## cubic double perovskite strontium aluminum tantalate, n-type conduction
HSE06 + SOC results
maximum power factor divided by relaxation time at 300 K: 8.8 ×10¹⁰ W/(m K² s)
maximum power factor divided by relaxation time at 600 K: 30 ×10¹⁰ W/(m K² s)
maximum power factor divided by relaxation time at 900 K: 54 ×10¹⁰ W/(m K² s)

## monoclinic Y2Te4O11 in C2/c, n-type conduction
HSE06 + SOC results
maximum power factor divided by relaxation time at 300 K: 11 ×10¹⁰ W/(m K² s)
maximum power factor divided by relaxation time at 600 K: 17 ×10¹⁰ W/(m K² s)
maximum power factor divided by relaxation time at 900 K: 20 ×10¹⁰ W/(m K² s)

## MgHg3Te4 in P-43m, electrons
r²SCAN + SOC results
remark: The undoped crystal's own electrons and holes change the coefficient by 10 μV/K or more up to 10¹⁸ per cm³ at 600 K and up to 10¹⁸ at 900 K, and the second set's often at heavier doping and lower temperature too. Those values hang on the gap, and on giving electrons and holes the same relaxation time. r2SCAN usually makes a gap too narrow. HSE06 gives these bands a gap of 0.48 eV
maximum S²σ/τ at 600 K for abs(S) ≥ 100 μV/K: 1.8 ×10¹⁰ W/(m K² s)
maximum S²σ/τ at 900 K for abs(S) ≥ 100 μV/K: 3.9 ×10¹⁰ W/(m K² s)

## Cd2Sn2SbAs3 in C2, holes
r²SCAN + SOC results
remark: The undoped crystal's own electrons and holes change the coefficient by 10 μV/K or more up to 10¹⁹ per cm³ at 300 K, up to 10¹⁹ at 600 K and up to 10²⁰ at 900 K, and the second set's often at heavier doping and lower temperature too. Those values, of which some even have their sign reversed, hang on the gap, and on giving electrons and holes the same relaxation time. r2SCAN usually makes a gap too narrow. HSE06 gives these bands a gap of 0.11 eV
maximum power factor divided by relaxation time at 300 K: 6.0 ×10¹⁰ W/(m K² s)
maximum power factor divided by relaxation time at 600 K: 21 ×10¹⁰ W/(m K² s)
maximum power factor divided by relaxation time at 900 K: 41 ×10¹⁰ W/(m K² s)

## claudetite II (As2O3) in P21/c, holes
HSE06 + SOC results
maximum power factor divided by relaxation time at 300 K: 5.2 ×10¹⁰ W/(m K² s)
maximum power factor divided by relaxation time at 600 K: 13 ×10¹⁰ W/(m K² s)
maximum power factor divided by relaxation time at 900 K: 20 ×10¹⁰ W/(m K² s)

## Ga4AlSb5 in R3m, electrons
r²SCAN + SOC results
remark: The undoped crystal's own electrons and holes change the coefficient by 10 μV/K or more up to 10¹⁸ per cm³ at 900 K, and the second set's often at heavier doping and lower temperature too. Those values hang on the gap, and on giving electrons and holes the same relaxation time. r2SCAN usually makes a gap too narrow. HSE06 gives these bands a gap of 0.76 eV
maximum S²σ/τ at 300 K for abs(S) ≥ 100 μV/K: 10 ×10¹⁰ W/(m K² s)
maximum S²σ/τ at 900 K for abs(S) ≥ 100 μV/K: 69 ×10¹⁰ W/(m K² s)

## orthorhombic Cs7Au5O2 in Immm, n-type conduction
HSE06 + SOC results
maximum power factor divided by relaxation time at 300 K: 7.6 ×10¹⁰ W/(m K² s)
maximum power factor divided by relaxation time at 600 K: 20 ×10¹⁰ W/(m K² s)
maximum power factor divided by relaxation time at 900 K: 31 ×10¹⁰ W/(m K² s)

## hexagonal LaPdSb in P6_3/mmc, n-type conduction
r²SCAN + SOC results
remark: The undoped crystal's own electrons and holes change the coefficient by 10 μV/K or more up to 10²¹ per cm³ at 300 K, up to 10²¹ at 600 K and up to 10²¹ at 900 K, and the second set's often at heavier doping and lower temperature too. Those values, of which some even have their sign reversed, hang on the overlap, and on giving electrons and holes the same relaxation time. HSE06 gives these bands no gap
maximum power factor divided by relaxation time at 300 K: 26 ×10¹⁰ W/(m K² s)
maximum power factor divided by relaxation time at 600 K: 33 ×10¹⁰ W/(m K² s)
maximum power factor divided by relaxation time at 900 K: 25 ×10¹⁰ W/(m K² s)

## orthorhombic Sr2MgP2 in Cmc2_1, hole transport
r²SCAN + SOC results
maximum S²σ/τ at 300 K for abs(S) ≥ 100 μV/K: 5.9 ×10¹⁰ W/(m K² s)

## monoclinic LaAsP4 in P2_1/m, n-type conduction
HSE06 + SOC results
maximum power factor divided by relaxation time at 300 K: 3.0 ×10¹⁰ W/(m K² s)
maximum power factor divided by relaxation time at 600 K: 10 ×10¹⁰ W/(m K² s)
maximum power factor divided by relaxation time at 900 K: 20 ×10¹⁰ W/(m K² s)

## orthorhombic sodium germanate in Cmc2_1, n-type conduction
HSE06 + SOC results
maximum power factor divided by relaxation time at 300 K: 2.7 ×10¹⁰ W/(m K² s)
maximum power factor divided by relaxation time at 600 K: 7.6 ×10¹⁰ W/(m K² s)
maximum power factor divided by relaxation time at 900 K: 14 ×10¹⁰ W/(m K² s)

## 2H-GeSi, hole transport
r²SCAN + SOC results
remark: The undoped crystal's own electrons and holes change the coefficient by 10 μV/K or more up to 10¹⁸ per cm³ at 600 K and up to 10¹⁹ at 900 K, and the second set's often at heavier doping and lower temperature too. Those values, of which some even have their sign reversed, hang on the gap, and on giving electrons and holes the same relaxation time. r2SCAN usually makes a gap too narrow. HSE06 gives these bands a gap of 0.91 eV
maximum power factor divided by relaxation time at 300 K: 4.0 ×10¹⁰ W/(m K² s)
maximum power factor divided by relaxation time at 600 K: 13 ×10¹⁰ W/(m K² s)
maximum power factor divided by relaxation time at 900 K: 28 ×10¹⁰ W/(m K² s)

## BaTiSe3 in P63/mmc, electrons
r²SCAN + SOC results
remark: The undoped crystal's own electrons and holes change the coefficient by 10 μV/K or more up to 10²⁰ per cm³ at 300 K, up to 10²¹ at 600 K and up to 10²¹ at 900 K, and the second set's often at heavier doping and lower temperature too. Those values, of which some even have their sign reversed, hang on the overlap, and on giving electrons and holes the same relaxation time. r2SCAN can close a real gap. HSE06 gives these bands no gap
maximum power factor divided by relaxation time at 300 K: 3.1 ×10¹⁰ W/(m K² s)
maximum power factor divided by relaxation time at 600 K: 3.4 ×10¹⁰ W/(m K² s)
maximum power factor divided by relaxation time at 900 K: 1.4 ×10¹⁰ W/(m K² s)

## pyrite-type GeN2, hole transport
HSE06 + SOC results
maximum power factor divided by relaxation time at 300 K: 22 ×10¹⁰ W/(m K² s)
maximum power factor divided by relaxation time at 600 K: 53 ×10¹⁰ W/(m K² s)
maximum power factor divided by relaxation time at 900 K: 90 ×10¹⁰ W/(m K² s)

## cubic Ca6GeO8 in Fm-3m, n-type conduction
r²SCAN + SOC results
maximum power factor divided by relaxation time at 300 K: 2.7 ×10¹⁰ W/(m K² s)
maximum power factor divided by relaxation time at 600 K: 7.5 ×10¹⁰ W/(m K² s)
maximum power factor divided by relaxation time at 900 K: 14 ×10¹⁰ W/(m K² s)

## monoclinic SbB3O6 in C2, n-type conduction
HSE06 + SOC results
maximum power factor divided by relaxation time at 300 K: 4.0 ×10¹⁰ W/(m K² s)
maximum power factor divided by relaxation time at 600 K: 10 ×10¹⁰ W/(m K² s)
maximum power factor divided by relaxation time at 900 K: 18 ×10¹⁰ W/(m K² s)